Calculations on P at the S position (P$_{\mathrm{S}}$) (site 5 of 7) in W$_3$Mo$_2$S$_7$Se$_3$ (space group Cm, no. 8) (1 out of 14) with HSE06+D3(BJ) (remark: doubtful: it includes the strain energy of another functional's geometry) yield a substitution energy of 2.0 eV. With DFT-HSE06, we obtain for the (010) surface of Au$_6$Ag$_2$In (space group C2/m, no. 12) (4.2 Å thin film) a work function of 4.7 eV. Calculations on neutral antisite Hg on the Cd sublattice (Hg$_{\mathrm{Cd}}$) (site 3 of 3) in Cd$_3$HgSe$_2$Te$_2$ (space group Pm, no. 6) (32-atom simulation cell, with respect to the elemental phases) with DFT (LDA) (remark: doubtful: it includes the strain energy of another functional's geometry) yield a defect formation energy of 0.5 eV. With DFT-r2SCAN, we obtain for the (010) surface of Zr5TiZn6 (space group Cmmm) (13.8 Å film) a calculated band gap of 0.0 eV. Calculations on the (010) surface of Tl$_2$ZrSe$_3$ (space group P2$_1$/m, no. 11) (6.0 Å thin film) with r2SCAN+rVV10 yield an ionization potential of 5.5 eV. With DFT-PBEsol, we obtain for neutral antisite Zn on the Rh sublattice (Zn$_{\mathrm{Rh}}$) in MgY$_3$Ir$_2$RhZn$_2$ (space group Amm2, no. 38) (36-atom simulation cell, with respect to the elemental phases) a defect formation energy of 1.1 eV. Calculations on a neutral Zn vacancy (V$_{\mathrm{Zn}}$) (site 2 of 3) in Ba$_2$Pt$_3$PdZn$_4$ (space group P$\bar{4}$m2, no. 115) (30 atoms per supercell) with DFT-r2SCAN yield a density of states within about 0.4 eV of the Fermi level of 0.293 states/eV per atom. With rMS-RPBEl, we obtain for Ca at the In position (Ca$_{\mathrm{In}}$) in Cu3Au-type Pt$_3$In (1 out of 8) a density of states within about 0.4 eV of the Fermi level of 0.693 states/eV per atom. Calculations on the (001) surface of BiAsS$_3$ (space group Pnma, no. 62) (6.5 Å thin film) with DFT-HSE06 yield a mean distance to the nearest neighbour of 2.434 Å, a distance between the film's outermost nuclei of 6.440 Å and a shortest distance between two atoms of 2.242 Å. With PET-OMat-S (machine-learned potential), we obtain for the (111) surface of antifluorite dimagnesium germanide (space group Fm$\bar{3}$m, no. 225) (11.0 Å thin film) a surface energy of 0.6 J/m². With HSE06+D3, we obtain for a 2D slab of YAsS$_4$ (space group P$\bar{1}$, no. 2) (1-layer) a mean distance to the nearest neighbour of 2.248 Å, a height between the outermost atoms of 5.310 Å, a lattice constant a of 6.562 Å and a lattice constant b of 6.657 Å. With DFT-r2SCAN, we obtain for Li at the Ag position (Li$_{\mathrm{Ag}}$) (13-fold site) in Pd$_2$Ag$_7$ (space group P$\bar{6}$2m, no. 189) (1 out of 21) a substitution energy of -0.5 eV. Calculations on Mg4Zr8In19Pb (space group Cm) with MS0 yield a density of states within about 0.4 eV of the Fermi level of 0.435 states/eV per atom. With N12, we obtain for Sr$_4$O$_3$ (space group P$\bar{4}$3m, no. 215) an energy of formation of -2.1 eV per atom. Calculations on the (100) surface of ordered In$_{0.2}$Al$_{0.8}$P (space group I$\bar{4}$, no. 82) (8.8 Å thin film) with DFT-r2SCAN yield a calculated smallest direct gap of 0.781 eV. Calculations on La$_3$Au$_2$Si$_4$ (space group C2/m, no. 12) with PET-MAD-S 1.6 (machine-learned potential) yield a volume of 23 Å³ per atom. Calculations on W at the Zr position (W$_{\mathrm{Zr}}$) (site 2 of 2) in LaZr$_4$Se$_8$ (space group R$\bar{3}$m, no. 166) (1 out of 16) with DFT-r2SCAN yield a lattice constant a of 7.554 Å, a lattice constant c of 21.37 Å, a mean distance from the doped site to its 6 nearest neighbours of 2.674 Å and a change in volume per atom of -0.673 %. Calculations on P substituting for S in tolovkite (IrSbS) (space group P213) (1 in 8) with SevenNet-0 (machine-learned potential) yield a substitution energy of 0.0 eV. With DFT-HSE06, we obtain for the (010) surface of Bi$_3$AsS$_3$ (space group P2$_1$/m, no. 11) (8.2 Å thin film) an ionization potential of 5.3 eV. With HISS, we obtain for a sheet of Co2Te2ClBr (space group Pmm2) (2 layers) a calculated band gap of 0.0 eV. With rVV10, we obtain for ordered MoSe$_{0.5}$Te$_{1.5}$ (space group Pm, no. 6) a lowest optical phonon at the zone centre (negative if imaginary) of 93.15 cm⁻¹. With rMS-RPBEl, we obtain for CoPdHf$_3$Si$_4$ (space group Cm, no. 8) (remark: doubtful: it includes the strain energy of another functional's geometry) an energy of formation of -0.7 eV per atom. With SevenNet-l3i5 (machine-learned potential), we obtain for a neutral Cu vacancy (V$_{\mathrm{Cu}}$) (site 1 of 2) in Pd$_2$Cu$_3$ (space group C2/m, no. 12) (30-atom supercell, Cu-rich conditions) a defect formation energy of 0.9 eV. Calculations on SnHgCs$_{2}$Te$_{4}$ (100) (space group No. 121) (d$_{slab}$ = 9.0 Å) with DFT-HSE06 yield a surface energy of 0.1 J/m².